TaNb3N4 in Pmm2 by SCAN => N(E) within ~0.4 eV of E_F 0.193 states/eV per atom
Li2CN2 (lithium carbodiimide) in I4/mmm, no. 139, +1% (001) biaxial strain by optB88-vdW => hole eff. mass (directional harmonic avg.) 1.151 mₑ, E(ε) − E(0) 0.484 meV per atom, direction-averaged in-plane stress σ_ip (positive for tension) 0.647 GPa
Bi1 Na3 Sb2 Sr3 in P-62m, no. 189 by r2SCAN => electron band mass 0.15 mₑ
Fe2Co2Pd3 in R3m, +2.4% biaxial strain in the (0001) plane by EAM (force field) => average volume per atom 13.4 Å^3/atom
Mo4 Se5 Te3 in P3m1, no. 156 by r²SCAN+D3(BJ) => crystal density 7.238 g/cm^3, average distance from each atom to its closest neighbor 2.580 Å, a-axis lattice constant 3.389 Å, unit cell dimension c 26.79 Å, average distance from the Mo site to its 6 nearest neighbors 2.601 Å
CaMg5Se6 (calcium magnesium selenide) in C2/m, no. 12, -0.8% (100) biaxial strain by GLLB-SC => electron band mass 0.39 mₑ
S7 Se1 Sn3 V1 in P3m1, no. 156 by HSE06+D3(BJ) => largest single-site spin moment (m_max) 1.173 μB
Pu2C3-type diyttrium tricarbide by PBEsol => N(E) within ~0.4 eV of E_F 0.357 states/eV per atom